DFT results

Within DFT (r2SCAN), Rb2SnO2S (Cmcm) is found to have an electron band mass of 0.40 m₀.

Within DFT (r2SCAN), AlZn2Ni (P6_3/mmc, No. 194) is found to have an E_f of -0.28 eV/atom.

ZrPtAl (Pnma) was studied in DFT (r2SCAN), where its density of states at the Fermi energy equals 0.50 per eV per atom.

Within DFT (r2SCAN), Fe25Si9 (P-3, No. 147) is found to have a ρ_calc of 6.99 g/cc.

Within r²SCAN+U, VZrKF7 (Pnna, No. 52) is found to have a calculated min. direct gap of 2.34 eV.

Within DFT (r2SCAN), Au2CuF8 (P2_1/c, No. 14) is found to have an electron band mass of 10.00 m₀.

Rb2Al2P2S9 (Pmn21) was studied in r²SCAN+rVV10, where its Rb 4p electron count per atom (filled states) equals 6.0, its Rb 4p-band center vs. VBM (occupied states) equals -9.80 eV, its Al 3p electron count per atom (filled states) equals 1.6, its P 3p electron count per atom (filled states) equals 2.8, its S 3p electron count per atom (filled states) equals 4.7 and its S 3p-band center vs. VBM (occupied states) equals -2.13 eV.

Mg12In3Al (P4/mmm) was studied in DFT (r2SCAN), where its CIE 1976 lightness equals 93, its color coordinate a* equals 1, its CIELAB b* equals -1 and its CIELAB chroma C* equals 2.

Within DFT (r2SCAN), NpTa4O12 (I4/mmm) is found to have an effective density of states for holes at T = 300 K of 2.2e+21 cm^-3, an energy offset ΔE to the next same-spin valence band of 0.00 eV and a magnitude of the VBM offset between spin channels of 0.67 eV.

CH6MnN10 (P2_1/c, No. 14) was studied in hybrid DFT (HSE06), where its calculated VBM–CBM gap equals 4.05 eV.

Within DFT (r2SCAN), Rh2Ta (I4_1/amd, No. 141) is found to have an interband contribution to ε_2 at 0.5 eV of 58, an interband contribution to ε_2 at 0.75 eV of 39, an interband contribution to ε_2 at 1 eV of 38, an interband contribution to ε_2 at 1.25 eV of 33, an interband contribution to ε_2 at 1.5 eV of 36 and an interband contribution to ε_2 at 2 eV of 42.

Na2SeO4 (Cmcm) was studied in DFT (r2SCAN), where its energy above the convex hull equals 16 meV atom⁻¹, its atomization energy per atom equals 3.77 eV/atom and its ρ_calc equals 3.27 g/cc. As measured, Na2SeO4 (Fddd) has a density of 3213 kg/m³, or 3.213 g/cm³ (290 K).

BiLa3Se6 (Cmc2_1, No. 36) was studied in r²SCAN+rVV10 shifted to the HSE06 gap, where its calculated offset of the absorption onset above the band gap equals 0.14 eV, its photon energy at which the direct absorption coefficient reaches 10 μm⁻¹ equals 2.36 eV, its linear absorption coefficient (direct transitions, 589 nm) equals 0.15 per μm and its η_max of an ideal 0.5 μm thick solar cell (direct transitions only) equals 18.3 %.

Within r²SCAN+rVV10, Sr6AsP2Cl3 (C2/m, No. 12) is found to have a cell volume per atom of 29.9 Å^3/atom.

Within DFT (r2SCAN), Chevrel-phase Mo6US8 is found to have a ⟨q_Bader⟩(U) of 2.06 e, a ⟨q_Bader⟩(Mo) of 0.97 e and a ⟨q_Bader⟩(S) of -0.99 e.

Within DFT (r2SCAN), Y5PSe4 (I4/mmm) is found to have a 4d-projected local density of states at the Fermi level per eV per yttrium atom of 0.68, a 3p-projected local density of states at the Fermi level per eV per phosphorus atom of 0.062 and a 4p-projected local density of states at the Fermi level per eV per selenium atom of 0.077.

La2TiIr3Ge4 (P-4m2) was studied in DFT (r2SCAN), where its cell volume per atom equals 19.2 Å^3/atom.

Within r²SCAN+rVV10, Sn2Se3S (Pmn21) is found to have a cell volume per atom of 25.5 Å^3/atom.

Within DFT (r2SCAN), chromium sesquiselenide (Cr2Se3) (P-1, No. 2) is found to have a 3d-projected local density of states at the Fermi level per eV per chromium atom of 0.15 and a 4p-projected local density of states at the Fermi level per eV per selenium atom of 0.14.

NpAgBr4 (P2/m, No. 10) was studied in hybrid DFT (HSE06), where its calculated min. direct gap equals 3.02 eV.

Cu2KCs2F7 (I4/mmm, No. 139) was studied in r²SCAN+U, where its energy above the convex hull equals 29 meV atom⁻¹ and its ρ_calc equals 4.77 g/cc.

ZnRh2Ca3 (R-3c, No. 167) was studied in DFT (r2SCAN), where its plasma frequency ω_p equals 3.69 eV, its √⟨v_F²⟩ equals 5.50 ×10⁵ m/s, its ρ·λ equals 21.5 ×10⁻¹⁶ Ω m², its smallest intraband plasma frequency equals 2.46 eV, its highest plasma frequency ω_p in any direction equals 5.37 eV and its ρ × λ (best axis) equals 10.7 ×10⁻¹⁶ Ω m².

Within DFT (r2SCAN), Mg2IrZn (Cmcm) is found to have a reflectivity for light of wavelength 450 nm of 48 %, a reflectivity for light of wavelength 550 nm of 51 %, a reflectivity for light of wavelength 633 nm of 50 % and a reflectivity for light of wavelength 650 nm of 50 %.

Within r²SCAN+U shifted to the HSE06 gap, ludwigite-type Ni2CoO5B is found to have a photon energy at which the direct absorption coefficient reaches 1 μm⁻¹ of 3.36 eV, a calculated offset of the absorption onset above the band gap of 0.22 eV, a photon energy at which the direct absorption coefficient reaches 10 μm⁻¹ of 3.78 eV, a linear absorption coefficient (direct transitions, 589 nm) of 0.00 per μm and a η_max of an ideal 0.5 μm thick solar cell (direct transitions only) of 1.8 %.